rigid-ion Morse (force field) gives ZnSnO3 (C2/m, No. 12) (-3% uniaxial strain along [001]) an energy relative to the unstrained cell of 4.092 meV/atom and a uniaxial stress, positive in tension of -3.501 GPa.

PET-OMat-S+D3(BJ) (machine-learned potential) gives a freestanding sheet of Hf2ZrTiN4Br4 (+2.25% biaxial strain in its plane) an energy relative to the unstrained cell of 13.13 meV/atom and a mean in-plane stress, positive in tension of 3.761 N/m.

MACE-MPA-0 (machine-learned potential) gives spinel V3O4 (+2.4% biaxial strain in the (001) plane, other dimensions held) an energy relative to the unstrained cell of 12.83 meV/atom and a mean in-plane stress, positive in tension of 7.181 GPa.

DFT-LDA predicts that Mg2GeSiN4 (Pc, No. 7) (+0.75% uniaxial strain along [100]) has an energy relative to the unstrained cell of 0.479 meV/atom and a uniaxial stress, positive in tension of 2.002 GPa.

vdW-DF-cx gives H4NF-I (+6.75% shear strain between [1-100] and [0001]) an energy relative to the unstrained cell of 0.660 meV/atom and a shear stress of 0.316 GPa.

PET-MAD-S 1.6+D3(BJ) (machine-learned potential) gives In2Al3N5 (R3m, No. 160) (+2% biaxial strain in the (0001) plane, other dimensions held) an energy relative to the unstrained cell of 13.01 meV/atom and a mean in-plane stress, positive in tension of 8.021 GPa.

PET-MAD-S 1.6 (machine-learned potential) gives Ta3Ge4Si2 (C222, No. 21) (+2% uniaxial strain along [001]) an energy relative to the unstrained cell of 5.991 meV/atom and a uniaxial stress, positive in tension of 6.143 GPa.

PET-OMat-S (machine-learned potential) predicts that PtPdAuIn (Pmm2, No. 25) (-1% biaxial strain in the (001) plane) has an energy relative to the unstrained cell of 1.982 meV/atom and a mean in-plane stress, positive in tension of -1.821 GPa.

rev-vdW-DF2 gives h-BN (P63/mmc) (+3% biaxial strain in the (0001) plane, other dimensions held) an energy relative to the unstrained cell of 49.79 meV/atom and a mean in-plane stress, positive in tension of 28.11 GPa.

DFT (PBEsol) predicts that Al4SbP3 (P-43m, No. 215) (-1% uniaxial strain along [001]) has an energy relative to the unstrained cell of 0.506 meV/atom and a uniaxial stress, positive in tension of -0.728 GPa.

DFT (PBE) gives Be4Se3S (P-43m) (-3% biaxial strain in the (111) plane) an energy relative to the unstrained cell of 19.28 meV/atom and a mean in-plane stress, positive in tension of -6.473 GPa.

MACE-MPA-0 (machine-learned potential) predicts that La2YLuO6 (Pm, No. 6) (-1.5% uniaxial strain along [100]) has an energy relative to the unstrained cell of 1.005 meV/atom and a uniaxial stress, positive in tension of -1.417 GPa.